Computed values

amorphous-phase InGaZnO₄, reaction In-O + H2O → In-OH + H-O of one molecule with one In-O bond, at one 2.09 Å bond picked as typical, with the attacked In bonded to 5 O, and the leaving O to 1 Ga, 1 Zn and 1 In at angles of 102° and 137° to the bond by r2SCAN+rVV10 (remark: this method missed its lab check on reaction energies; a learned potential made the glass; other bonds change too; the search is unsure in glasses with a metal; the attacked bond doesn't fully break; the search may have missed a lower form) -> reaction free energy ΔG (T = 25 °C, p = 1 bar for each gas) 1.59 eV, reaction free energy ΔG (T = 400 °C, p = 1 bar for each gas) 2.24 eV, reaction free energy ΔG (T = 900 °C, p = 1 bar for each gas) 3.07 eV
fluorosilicate glass (SiOF) with 7% F (modelled as Si36F8O68), reaction Si-F + HF → Si-F + HF of one molecule with one Si-F bond, at one 1.58 Å bond picked for a low transition state, with the attacked Si bonded to F at 1.58, O at 1.60, O at 1.61 and O at 1.61 Å, and the leaving F to Si at 1.58 Å, the 2nd of 2 such by r2SCAN+rVV10 (remark: this method missed its lab check on reaction energies; the glass is a bond-switching model; an exchange, so it measures only a rearrangement of the glass) -> ΔrG at 25 °C and gas partial pressures of 1 bar each, with the by-product released as a gas 0.00 eV, ΔrG at 400 °C and gas partial pressures of 1 bar each, with the by-product released as a gas 0.00 eV, ΔrG at 900 °C and gas partial pressures of 1 bar each, with the by-product released as a gas 0.00 eV
hydrogenated amorphous silicon carbon nitride (SiCN:H) with 39 at.% H (model composition Si₃₆N₂₂C₂₈H₅₄), reaction Si-CH3 + H2S → Si-SH + CH4 of one molecule with one Si-CH3 bond, single site chosen for a low-energy product: bond length 1.87 Å, Si under attack with 2 N and 2 C neighbors, departing C with 3 H and 1 Si neighbors and angles to the bond of 109°, 110° and 114° by r2SCAN+rVV10 (remark: this method missed its lab check on reaction energies; the glass is a bond-switching model) -> ΔrG at 25 °C and gas partial pressures of 1 bar each, with the by-product released as a gas -0.92 eV, ΔrG at 400 °C and gas partial pressures of 1 bar each, with the by-product released as a gas -0.85 eV, ΔrG at 900 °C and gas partial pressures of 1 bar each, with the by-product released as a gas -0.75 eV
BPSG oxide with atomic ratios B/Si = 3/14 and P/Si = 2/14 (simulation cell Si₂₈B₆P₄O₇₅), reaction Si-O + NH3 → Si-NH2 + H-O of one molecule with one Si-O bond, attack on Si bonded to 4 O, cleaving one typical 1.61 Å bond to O that bridges 2 Si at 150° by r2SCAN+rVV10 (remark: this method missed its lab check on reaction energies; the glass is a bond-switching model) -> reaction free energy ΔG (T = 25 °C, p = 1 bar for each gas) 1.39 eV, reaction free energy ΔG (T = 400 °C, p = 1 bar for each gas) 1.98 eV, reaction free energy ΔG (T = 900 °C, p = 1 bar for each gas) 2.70 eV
hydrogenated amorphous SiC with 42 atomic percent hydrogen (simulated as Si₄₀C₄₄H₆₀), reaction Si-CH3 + H2O → Si-OH + CH4 of one molecule with one Si-CH3 bond, for cleavage of one typical Si–C bond of length 1.89 Å, Si center bound to 4 C, departing C bound to 3 H and 1 Si, angles at C of 104°, 109° and 122° to the bond by r2SCAN+rVV10 (remark: this method missed its lab check on reaction energies; the glass is a bond-switching model) -> ΔrG at 25 °C and gas partial pressures of 1 bar each, with the by-product released as a gas -1.29 eV, ΔrG at 400 °C and gas partial pressures of 1 bar each, with the by-product released as a gas -1.25 eV, ΔrG at 900 °C and gas partial pressures of 1 bar each, with the by-product released as a gas -1.19 eV
a-BN (sp²), reaction B-N + H2 → B-H + H-N of one molecule with one B-N bond, for one representative 1.45 Å B–N bond, attacked B coordinated by 3 N, leaving N by 3 B, at 116° and 130° to the breaking bond by r2SCAN+rVV10 (remark: this method missed its lab check on reaction energies; the glass is a bond-switching model; the attacked bond doesn't fully break) -> reaction free energy ΔG (T = 25 °C, p = 1 bar for each gas) 0.76 eV, reaction free energy ΔG (T = 400 °C, p = 1 bar for each gas) 1.28 eV, reaction free energy ΔG (T = 900 °C, p = 1 bar for each gas) 1.98 eV
hydrogenated amorphous silicon carbon nitride (SiCN:H) with 21 at.% H (model composition Si₄₆N₃₂C₂₆H₂₈), reaction Si-C + NH3 → Si-NH2 + H-C of one molecule with one Si-C bond, site selected as typical, Si–C distance 1.88 Å, first shell of 2 N and 2 C for the attacked Si, 1 H and 3 Si for the leaving C, Si–C–neighbor angles 109°, 114°, 116° by r2SCAN+rVV10 (remark: this method missed its lab check on reaction energies; the glass is a bond-switching model; this glass's gap and easiest reactions may be those of defects) -> reaction free energy ΔG (T = 25 °C, p = 1 bar for each gas) 0.63 eV, reaction free energy ΔG (T = 400 °C, p = 1 bar for each gas) 1.26 eV, reaction free energy ΔG (T = 900 °C, p = 1 bar for each gas) 2.05 eV
organosilicate glass (SiCOH) with CH3/Si = 1 (Si₂₂C₂₂O₃₃H₆₆ model), reaction Si-CH3 + H2O → Si-OH + CH4 of one molecule with one Si-CH3 bond, single site chosen for a low-energy product: bond length 1.83 Å, Si under attack with 3 O and 1 C neighbors, departing C with 3 H and 1 Si neighbors and angles to the bond of 108°, 111° and 113° by r2SCAN+rVV10 (remark: this method missed its lab check on reaction energies; the glass is a bond-switching model) -> ΔrG at 25 °C and gas partial pressures of 1 bar each, with the by-product released as a gas -1.36 eV, ΔrG at 400 °C and gas partial pressures of 1 bar each, with the by-product released as a gas -1.29 eV, ΔrG at 900 °C and gas partial pressures of 1 bar each, with the by-product released as a gas -1.18 eV